Computed values

Task: estimate the r2SCAN result for antipolar orthorhombic (Pbca) ZrO2 with Y on 12.5% of the cation sites and Nb on 12.5% of the cation sites (stress-free, one quasi-random Zr24Y4Nb4O64 cell) (remark: not checked against measurements).
Answer: shortest cell edge in the pseudocubic setting 5.058 Å, middle pseudocubic lattice parameter 5.116 Å and pseudocubic long-axis length 5.274 Å

Q: What does r²SCAN+rVV10 give for Al-doped antipolar o-Hf0.5Zr0.5O2 (Pbca), Al on 6.25% of cation sites, 1.56% compensating and 1.56% uncompensated V_O as fractions of O sites (relaxed lattice parameters and positions (zero stress), one Hf15Zr15Al2O62 SQS, no configurational averaging) (remark: not checked against measurements)?
A: The shortest cell edge in the pseudocubic setting is 4.995 Å, the middle pseudocubic lattice parameter is 5.048 Å and the pseudocubic long-axis length is 5.208 Å.

Q: What does r²SCAN+rVV10 give for charge-compensated Dy-doped tetragonal ZrO2 (P42/nmc) with Dy on 12.5% of cation sites and vacancies on 3.12% of O sites (relaxed lattice parameters and positions (zero stress), one Zr28Dy4O62 SQS, no configurational averaging) (remark: not checked against measurements)?
A: The shortest cell edge in the pseudocubic setting is 5.129 Å, the middle pseudocubic lattice parameter is 5.131 Å and the pseudocubic long-axis length is 5.160 Å.

Task: estimate the r²SCAN+rVV10 result for antipolar orthorhombic (Pbca) Hf0.5Zr0.5O2 doped with 6.25 cat.% Ge (film constrained in plane to the (001) net of the polar phase, biaxially strained by -3%, own lowest-energy orientation, alloy modeled by one Hf15Zr15Ge2O64 SQS) (remark: not checked against measurements).
Answer: shortest cell edge in the pseudocubic setting 4.867 Å, middle pseudocubic lattice parameter 5.119 Å and pseudocubic long-axis length 5.243 Å

Q: What does PBEsol give for monoclinic (P21/c) Hf0.5Zr0.5O2 with uncompensated vacancies on 3.12% of the O sites (clamped to the polar phase's (001) plane at +2% biaxial strain, in its own lowest orientation, one quasi-random Hf16Zr16O62 cell) (remark: not checked against measurements)?
A: The shortest cell edge in the pseudocubic setting is 5.122 Å, the middle pseudocubic lattice parameter is 5.136 Å and the pseudocubic long-axis length is 5.343 Å.

Q: What does PBEsol give for P42/nmc-phase ZrO2 with 6.25% Ga and 6.25% Sc cation substitution, compensated by vacancies on 3.12% of the O sites (relaxed lattice parameters and positions (zero stress), one Zr28Ga2Sc2O62 SQS, no configurational averaging) (remark: not checked against measurements)?
A: The shortest cell edge in the pseudocubic setting is 5.070 Å, the middle pseudocubic lattice parameter is 5.078 Å and the pseudocubic long-axis length is 5.088 Å.

Q: What does LDA give for antipolar orthorhombic (Pbca) Hf0.5Zr0.5O2 with Ti on 6.25% of the cation sites (clamped to the polar phase's (111) plane at +2% biaxial strain, in its own lowest orientation, one quasi-random Hf15Zr15Ti2O64 cell) (remark: not checked against measurements)?
A: The shortest cell edge in the pseudocubic setting is 4.999 Å, the middle pseudocubic lattice parameter is 5.038 Å and the pseudocubic long-axis length is 5.223 Å.

Q: What does r2SCAN give for the nonpolar orthorhombic Pbcn polymorph of Hf0.5Zr0.5O2 at an Ce cation fraction of 6.25% (film constrained in plane to the (111) net of the polar phase, biaxially strained by +3%, own lowest-energy orientation, alloy modeled by one Hf15Zr15Ce2O64 SQS) (remark: not checked against measurements)?
A: The shortest cell edge in the pseudocubic setting is 5.087 Å, the middle pseudocubic lattice parameter is 5.256 Å and the pseudocubic long-axis length is 5.603 Å.

Q: What does r²SCAN+rVV10 give for antipolar orthorhombic (Pbca) ZrO2 doped with 12.5 cat.% Ge (relaxed lattice parameters and positions (zero stress), one Zr28Ge4O64 SQS, no configurational averaging) (remark: not checked against measurements)?
A: The shortest cell edge in the pseudocubic setting is 5.020 Å, the middle pseudocubic lattice parameter is 5.072 Å and the pseudocubic long-axis length is 5.212 Å.

Task: estimate the r2SCAN result for tetragonal (P42/nmc) HfO2 with uncompensated vacancies on 1.56% of the O sites (clamped to the polar phase's (111) plane at 0% biaxial strain, in its own lowest orientation, Hf32O63 cell) (remark: not checked against measurements).
Answer: shortest cell edge in the pseudocubic setting 5.052 Å, middle pseudocubic lattice parameter 5.053 Å and pseudocubic long-axis length 5.201 Å

Task: estimate the r2SCAN result for charge-compensated In-doped tetragonal HfO2 (P42/nmc) with In on 6.25% of cation sites and vacancies on 1.56% of O sites (film constrained in plane to the (001) net of the polar phase, biaxially strained by 0%, own lowest-energy orientation, alloy modeled by one Hf30In2O63 SQS) (remark: not checked against measurements; the tetragonal cell is distorted, and is tetragonal only on average).
Answer: shortest cell edge in the pseudocubic setting 5.040 Å, middle pseudocubic lattice parameter 5.093 Å and pseudocubic long-axis length 5.248 Å

Q: What does PBEsol give for ZrO2, tetragonal, S.G. P42/nmc, cation sites 9.38% Sc and 9.38% V (relaxed lattice parameters and positions (zero stress), one Zr26Sc3V3O64 SQS, no configurational averaging) (remark: not checked against measurements)?
A: The shortest cell edge in the pseudocubic setting is 5.039 Å, the middle pseudocubic lattice parameter is 5.082 Å and the pseudocubic long-axis length is 5.184 Å.